According to DFT (r2SCAN), a neutral sulfur-on-selenium antisite (S_Se) (site 2 of 3) in Cd6SSe5 (R3) (24-atom cell, chemical potentials of the pure elements) has a formation energy of -0.08 eV. At the MACE-MPA-0 (machine-learned potential) level, a neutral selenium-on-tellurium antisite (Se_Te) (site 5 of 5) in a sheet of Bi3Sb3Se4Te5 (30-atom cell, chemical potentials of the pure elements) shows a formation energy of -0.18 eV.